Q: What does DFT (r2SCAN) give for Mg2AuGa2 (C2/m, no. 12)?
A: The d_NN(Ga–Ga) is 2.49 angstrom, the minimum gold–gallium bond distance d_min is 2.61 angstrom and the minimum magnesium–gold bond distance d_min is 2.72 angstrom.

Task: estimate the DFT (r2SCAN) result for ThAu2P2 (P-3m1).
Answer: minimum gold–phosphorus bond distance d_min 2.50 angstrom and minimum thorium–phosphorus bond distance d_min 2.96 angstrom